Calculated properties

r2SCAN+rVV10 run on C4H16In2N2Sb2Se7 (C2/c, no. 15) finished: hole DOS effective mass = 5.0 m_e, 300 K effective density of valence-band states NV = 2.8e+20 per cm³, VB1–VB2 splitting = 0.00 eV
r2SCAN+rVV10 run on Tb(NO3)3 (P21/c, no. 14) finished: hole DOS effective mass = 12 m_e, 300 K effective density of valence-band states NV = 1e+21 per cm³, VB1–VB2 splitting = 0.00 eV
r2SCAN+rVV10 run on CuC3N3H4Br (P-1) finished: hole DOS effective mass = 14 m_e, 300 K effective density of valence-band states NV = 1.2e+21 per cm³, VB1–VB2 splitting = 0.03 eV
r2SCAN+rVV10 run on RhI2Br (C2/m) finished: hole DOS effective mass = 3.4 m_e, 300 K effective density of valence-band states NV = 1.6e+20 per cm³, VB1–VB2 splitting = 0.15 eV
r2SCAN+rVV10 run on Tl3OF (P21/m, no. 11) finished: hole DOS effective mass = 1.6 m_e, 300 K effective density of valence-band states NV = 5.1e+19 per cm³, VB1–VB2 splitting = 0.52 eV
r2SCAN+rVV10 run on NbS2F2 (P-1, no. 2) finished: hole DOS effective mass = 10 m_e, 300 K effective density of valence-band states NV = 7.9e+20 per cm³, VB1–VB2 splitting = 0.71 eV
r2SCAN+rVV10 run on C32H20Co2N2O8 (C2/m, no. 12) finished: hole DOS effective mass = 24 m_e, 300 K effective density of valence-band states NV = 3e+21 per cm³, VB1–VB2 splitting = 0.00 eV
r2SCAN+rVV10 run on AuAlTe2 (Ibam, no. 72) finished: hole DOS effective mass = 0.53 m_e, 300 K effective density of valence-band states NV = 9.6e+18 per cm³, VB1–VB2 splitting = 1.11 eV
r2SCAN+rVV10 run on SiS2 (P21/c, no. 14) finished: hole DOS effective mass = 5.4 m_e, 300 K effective density of valence-band states NV = 3.1e+20 per cm³, VB1–VB2 splitting = 0.00 eV
r2SCAN+rVV10 run on Tl2AgBr2Cl (Cmc21, no. 36) finished: hole DOS effective mass = 4.8 m_e, 300 K effective density of valence-band states NV = 2.6e+20 per cm³, VB1–VB2 splitting = 0.00 eV
r2SCAN+rVV10 run on LiYI4 (P2/m, no. 10) finished: hole DOS effective mass = 2.6 m_e, 300 K effective density of valence-band states NV = 1.1e+20 per cm³, VB1–VB2 splitting = 0.01 eV
r2SCAN+rVV10 run on NpHf2Se6 (C2/m, no. 12) finished: hole DOS effective mass = 2.2 m_e, 300 K effective density of valence-band states NV = 8.2e+19 per cm³, ΔE to next VB (same spin) = 0.09 eV
r2SCAN+rVV10 run on TaO2I (Cmcm, no. 63) finished: hole DOS effective mass = 1.6 m_e, 300 K effective density of valence-band states NV = 5.3e+19 per cm³, VB1–VB2 splitting = 0.00 eV
r2SCAN+rVV10 run on AsP3 (Cm, no. 8) finished: hole DOS effective mass = 0.37 m_e, 300 K effective density of valence-band states NV = 5.7e+18 per cm³, VB1–VB2 splitting = 1.55 eV
r2SCAN+rVV10 run on C4H15NO12Si5 (P21, no. 4) finished: hole DOS effective mass = 15 m_e, 300 K effective density of valence-band states NV = 1.4e+21 per cm³, VB1–VB2 splitting = 0.00 eV
r2SCAN+rVV10 run on HfSn2F8 (C2/m, no. 12) finished: hole DOS effective mass = 2.1 m_e, 300 K effective density of valence-band states NV = 7.4e+19 per cm³, VB1–VB2 splitting = 1.29 eV
r2SCAN+rVV10 run on PdGeO4 (C2/m) finished: hole DOS effective mass = 4.2 m_e, 300 K effective density of valence-band states NV = 2.1e+20 per cm³, VB1–VB2 splitting = 0.38 eV
r2SCAN+rVV10 run on CaGe2Br6 (C2/m, no. 12) finished: hole DOS effective mass = 4.1 m_e, 300 K effective density of valence-band states NV = 2.1e+20 per cm³, VB1–VB2 splitting = 0.01 eV
r2SCAN+rVV10 run on Sb2AsP (Cm) finished: hole DOS effective mass = 0.71 m_e, 300 K effective density of valence-band states NV = 1.5e+19 per cm³, VB1–VB2 splitting = 0.84 eV
r²SCAN run on BaSn2IF5 (Pmma, no. 51) finished: hole DOS effective mass = 1.6 m_e, 300 K effective density of valence-band states NV = 5.3e+19 per cm³, VB1–VB2 splitting = 0.27 eV
r2SCAN+rVV10 run on Cu3(TeO3)2F2 (C2/m, no. 12) finished: hole DOS effective mass = 2.3 m_e, 300 K effective density of valence-band states NV = 8.8e+19 per cm³, ΔE to next VB (same spin) = 0.02 eV
r2SCAN+U+rVV10 run on V6O5F19 (P1, no. 1) finished: hole DOS effective mass = 8.7 m_e, 300 K effective density of valence-band states NV = 6.4e+20 per cm³, ΔE to next VB (same spin) = 1.42 eV
r2SCAN+rVV10 run on Bi2IrS4Br (C2/m, no. 12) finished: hole DOS effective mass = 0.56 m_e, 300 K effective density of valence-band states NV = 1.1e+19 per cm³, VB1–VB2 splitting = 0.78 eV
r2SCAN+rVV10 run on C2H9Ag2N2S3Sb (Pc, no. 7) finished: hole DOS effective mass = 9.0 m_e, 300 K effective density of valence-band states NV = 6.8e+20 per cm³, VB1–VB2 splitting = 0.00 eV